Computed values

| Formula | Symmetry | System | Method | Remark | Result |
|---|---|---|---|---|---|
| bcc La | - | (100) facet, top layer La, then La | DFT-r2SCAN | - | site-projected magnetic moment of the outermost La atoms 0.45 μB |
| MgFeAlO4 | P4122, no. 91 | (110) facet, top layer a half layer of Mg, then FeAlO3, from the bulk band edges | r²SCAN+U | - | CBM depth below vacuum 3.57 eV |
| MgP2O6 | C2/c, no. 15 | Li_i, in the growth that favours it most | r²SCAN with HSE06 band edges | further charges may be stable | formation energy for EF in the middle of the band gap 0.80 eV |
| Sr3Ga2O6 | I4/mmm | Li on Sr's site, site 4e at 0 0 0.18 | r²SCAN with HSE06 band edges | further charges may be stable | unpaired electron count at charge 0 1; unpaired electron count at charge -1 0.00 |
| CaGa2Se4 | I422, no. 97 | V_Ga, in the growth that favours it most | r²SCAN+rVV10 with HSE06 band edges | - | formation energy for EF in the middle of the band gap 1.52 eV |
| UAsP | P4/nmm, no. 129 | (100) facet, top layer UAsP, then UAsP | DFT-r2SCAN | - | surface energy 1.39 J/m2 |
| alpha-Si3N4 | - | Si_N, site 2a at 0 0 0.29 | DD-RSH-CAM | further charges may be stable | FWHM at 300 K of the luminescence from hole capture by a centre of charge -1 0.65 eV |
| wurtzite GaN | P63mc, no. 186 | F_N–C_Ga complex | DFT-HSE06 | - | metastable (+/2+) defect level above the top of the valence band 2.97 eV; metastable (+/2+) defect level below the bottom of the conduction band 0.23 eV; metastable (0/+) defect level above the top of the valence band 2.89 eV; metastable (0/+) defect level below the bottom of the conduction band 0.31 eV |
| RhAuIn4 | P4/mmm, no. 123 | (100) facet, top layer a half layer of AuIn2, then RhIn2 | DFT-r2SCAN | - | work function Φ 4.17 eV |
| Y2Ag3BiS6 | C2/m | (20-1) surface, ending in half a plane of Ag over Ag and 3 S, from the bulk band edges | DFT-HSE06 | - | CBM depth below vacuum 2.93 eV |
| rutile (TiO2) | - | H_i–Nb_Ti complex | DFT-HSE06 | sensitive to the host's soft mode | E_bind for Fermi level at the host's own trapped hole's level (energy cost of separating the pair) 0.00 eV; E_bind for EF at midgap (energy cost of separating the pair) 0.00 eV; E_bind for Fermi level at the host's own trapped electron's level (energy cost of separating the pair) -0.01 eV; E_bind for neutral defects (energy cost of separating the pair) -0.01 eV |
| Ca2NiRhSn4 | Amm2, no. 38 | (010) facet, top layer Ca2NiRhSn4, then Ca2NiRhSn4 | DFT-r2SCAN | - | displacement of surface calcium atoms away from the middle of the slab 0.02 Å; displacement of surface nickel atoms away from the middle of the slab -0.26 Å; displacement of surface tin atoms away from the middle of the slab 0.14 Å; displacement of surface rhodium atoms away from the middle of the slab -0.17 Å |
| hexagonal ZrP | P63/mmc | (10-11) surface, ending in half a plane of P over P and Zr | DFT-r2SCAN | - | direction-averaged surface stress (tensile positive) 0.7 N/m |
| Dy2Sn2O7 | Fd-3m | (110) surface, ending in half a plane of O over half a plane of DySn, half a plane of O and DySnO3, from the bulk band edges | DFT-HSE06 | 4f levels left out | ionization potential (IP) 7.11 eV |
| C13H14Cl2N2Zn | P21/m, no. 11 | (10-1) facet, top layer 2 H, then 2 H (out of C3H4Cl), Cl, 2 C, C3H2Cl (out of C3H4Cl), ZnC2H2, C2H, H, 2 C and C2N2H4 | r²SCAN+rVV10 | - | surface energy 0.13 J/m2 |
| Ag2CdSnSe3S | Cm, no. 8 | small electron polaron | r²SCAN+rVV10 | no self-trapped carrier was found | energy gain upon self-trapping 0.00 eV |